r2SCAN+U gives F6Mn3Zr [R-3m] a volume of 30.0 Å³/atom.
r2SCAN predicts that AcGe6LaPt2 [P4mm] has a volume of 20.7 Å³/atom.